1. polar orthorhombic (Pca21) HfO2 with Gd on 6.25% of the cation sites and compensating vacancies on 1.56% of the O sites, (111) film at -1% biaxial strain, one quasi-random Hf30Gd2O63 cell: DFT (PBEsol) (remark: not checked against measurements) mean strain-clamped static permittivity, electronic plus ionic 21.9, static dielectric constant normal to the film at fixed strain 22.4, orientationally averaged ε_∞ 5.09, static dielectric constant along the long a axis at fixed strain 19.5, static dielectric constant along b at fixed strain 23.6, ε_33^S (static, polar axis c) 22.6
2. H/Si(100)-(2×1) with H-Si-Si-H dimers, etch step (*Si)2(*SiH)Si(OH) + H2O(g) → (*Si)(*SiH)Si(OH)2 + *SiH (H2O breaking the Si-Si back bond), 1.18 nm² cell: RPBE//r2SCAN+rVV10 (remark: r2SCAN+rVV10 missed its lab check on barriers) activation energy from the adsorbed state 1.73 eV, relative TS energy (separated reactants = 0) 1.58 eV, E_a (reverse) 1.38 eV
3. reaction Ru(chd)* + O* → Ru(cyclo[CH2CHCHCHCHCH])* + OH* on Ru(10-15), chd: 1,3-cyclohexadiene: optB88-vdW//rev-vdW-DF2 (remark: this method puts whole depositions too far uphill) reaction energy at infinite separation of the adsorbed species -0.06 eV
4. clean Mo(110), surface Mo atom (bonded to H and 10 Mo, and to S of the adsorbate; 0.1 Å above the adsorbate-free surface's top heavy atom) beside the adsorbed product of the step EtSH → SEt* + H* (EtSH dissociates at a bond to H), coverage 0.89 per nm²: PBEsol ΔSCF on r2SCAN+rVV10 geometries (remark: its lab check passed, but had no case like this; the product may have lower forms) BE(Mo 3d5/2) relative to the Fermi edge with single-line experimental calibration 227.80 eV, Mo 3d5/2 core-level shift with respect to the substrate line -0.10 eV
5. NO adsorbed on β-Si3N4(0001) with 6.0 NH2 and 6.0 NH per nm², coverage 0.67 per nm², intact: r2SCAN+rVV10 adsorption-induced deformation energy of the surface 0.02 eV, ΔE_def of the adsorbate 0.01 eV, interaction energy of the strained adsorbate and surface in the distortion/interaction analysis -0.25 eV, ΔE_c,nl on adsorption (nonlocal dispersion term) -0.12 eV, zero-point vibrational energy difference upon adsorption 0.03 eV, highest normal-mode wavenumber of the adsorbate in the harmonic approximation 1843 cm-1
6. an isolated pair of neutral Be and Tc atoms, lowest electronic state found, spin-unrestricted: scalar-relativistic r2SCAN net number of unpaired electrons at 0.8 Å 1, net number of unpaired electrons at 0.9 Å 1, net number of unpaired electrons at 1 Å 1, net number of unpaired electrons at 1.1 Å 3, net number of unpaired electrons at 1.2 Å 3, net number of unpaired electrons at 1.5 Å 3
7. isolated neutral Li–F diatomic system, lowest electronic state found: scalar-relativistic r2SCAN relative energy E_rel of the second-lowest vs. the lowest electronic configuration found at 0.1 Å 0.82 eV, relative energy E_rel of the second-lowest vs. the lowest electronic configuration found at 0.125 Å 0.65 eV, relative energy E_rel of the second-lowest vs. the lowest electronic configuration found at 0.15 Å 0.65 eV
8. gas-phase dissociative ionization e⁻ + Pd(allyl)2 → Pd(allyl)⁺ + allyl + 2 e⁻: r2SCAN-D4//ωB97X-D3(BJ) (remark: not checked against measurements) 0 K thermochemical limit for the reaction 9.35 eV
9. non-crystalline Ga2O3, O atom (bonded to 3 Ga; 3.62 Å from the defect) (the higher in coupling of 2 such) at interstitial H (charge -1; as a hydroxyl; nearest metals Ga at 2.4 Å, Ga at 2.7 Å, Ga at 2.8 Å, Ga at 2.9 Å and Ga at 3.1 Å): DFT (r2SCAN) (remark: such values missed their lab check; a learned potential made the glass; metals trap two of the electrons, and in HSE06 such forms are almost never as stable as charge +1) C_Q (e²qQ/h) of ¹⁷O 6.14 MHz, EFG tensor asymmetry 0.43
10. gaseous SnClBr2⁺, singlet, cation of: dibromochlorotin: ωB97X-D3(BJ) Sn Hirshfeld charge 0.77 e, Cl Hirshfeld charge 0.01 e, net charge on each Br atom from Hirshfeld population analysis 0.11 e
11. BH2OC(CH3)(CHC(CH3)(O)) adsorbed on the Cu(111) surface: rev-vdW-DF2 (remark: this method missed its lab check) adsorption energy E_ads (negative = bound) -0.13 eV, reaction energy of formation from gaseous BH3, H2O, CH4 and H2 3.42 eV
12. free-standing hexagonal BN monolayer with one N atom replaced by O: r2SCAN+rVV10+SOC (remark: such values missed their lab check) donor level (+1/0) above E_v 3.36 eV, CTL (+1/0) w.r.t. vacuum -2.68 eV